Task: estimate the PBEsol result for the band of the Si-H stretch of SiH bonded to Ge and two Si (one mode per cell) at the reacting site after the step H* + H* → H2(g) (with one atom from each of two neighbouring top atoms that aren't dimerised (SiH-H and GeH-H); each site atom also has an outer H) on (2×1) phase of H-covered Si(001) (in-plane cell area of 2.4 nm²) (remark: not checked against measurements; the product may have lower forms; rough, from few k-points).
Answer: infrared intensity (per cell, summed over both in-plane directions) 18 km/mol

Q: What does rev-vdW-DF2 give for the band of the rock of CH2 bonded to C and N (mixed with the rock of CH3 bonded to C; rock of CH3 bonded to N; the higher in wavenumber of 2 such; one mode per cell) at the reacting site after the step O-H* + Hf(NEtMe)4 → O-Hf(NEtMe)3* + HNEtMe on amorphous SiO2 with 4.1 OH per nm² (1.5 nm² cell) (remark: not checked against measurements; one small patch, and a learned potential made the glass; the product may have lower forms)?
A: The infrared intensity (per cell, field normal to the surface) is 2.2 km/mol.

Task: estimate the rev-vdW-DF2 result for the band of the bend of OH bonded to two Hf (the 2nd highest in wavenumber of 5 such; 2 modes per cell) at the reacting site after the step (O)2HfCl2* + H2O → (O)2HfCl(OH)* + HCl (earlier: HfCl4 binds at O-H and loses Cl as HCl, then the grafted group loses Cl as HCl to another O-H) on hydroxyl-terminated monoclinic HfO$_{2}$(-111) with 2.3 terminal and 2.3 bridged OH per nm² (in-plane cell area of 1.3 nm²) (remark: not checked against measurements; the product may have lower forms).
Answer: infrared intensity (per cell, field normal to the surface) 50 km/mol

Q: What does PBEsol give for the band of the C-C stretch of CH3 bonded to C (mixed with the rock of CH3 bonded to C; the lower in wavenumber of 2 such; one mode per cell) at the reacting site after the step Hf(NEtMe)4 → Hf(NEtMe)3* + NEtMe* on clean (0001) surface of the β polymorph of Si$_{3}$N$_{4}$ (in-plane cell area of 1.5 nm²) (remark: not checked against measurements; the product may have lower forms; rough, from few k-points)?
A: The infrared intensity (per cell, summed over both in-plane directions) is 69 km/mol.

Task: estimate the r2SCAN+rVV10 result for the band of the Ge-Si stretch of SiH2 bonded to Ge and Si (one mode per cell) at the reacting site after the step Si2H6(g) → Si2H5* + H* (at neighbouring atoms of two dimers in one row (bare Ge and bare Ge)) on clean Ge(001)-2×1 (2.6 nm² cell) (remark: not checked against measurements; this method's intensities are noisy on Si and Ge, and weak ones by twofold or more; the product may have lower forms).
Answer: infrared intensity (per cell, field normal to the surface) 0.3 km/mol

Task: estimate the rev-vdW-DF2 result for the band of the antisymmetric Si-C stretch of CH3 bonded to Ru and Si (one mode per cell) at the reacting site before the step Cl* + SiMe3* → SiMe3Cl (earlier: SiMe3Cl dissociates at its bond to Cl) on bare Ru(0001) (1.0 nm² cell) (remark: not checked against measurements).
Answer: infrared intensity (per cell, field normal to the surface) 0.0 km/mol

Task: estimate the r2SCAN+rVV10 result for the band of the Al-N stretch of NH2 bonded to Al (mixed with the rock of NH2 bonded to Al; motion of the slab's own bonds; the higher in wavenumber of 2 such; one mode per cell) at the reacting site before the step N-H* + MoO2Cl2 → N-MoO2Cl* + HCl on AlN(10-10) with NH$_{2}$ and H coadsorbed one per site on all first-layer Al and N atoms respectively (in-plane cell area of 0.9 nm²) (remark: not checked against measurements).
Answer: infrared intensity (per cell, field normal to the surface) 42 km/mol

Q: What does PBEsol give for the band of the bend of OH bonded to Si (3 modes per cell) at the reacting site before the step O-H* + SiMe3(NMe2) → O-SiMe3* + HNMe2 on 4H-SiC(0001) passivated with one OH group per surface silicon (in-plane cell area of 1.0 nm²) (remark: not checked against measurements; an idealized termination)?
A: The infrared intensity (per cell, field normal to the surface) is 99 km/mol.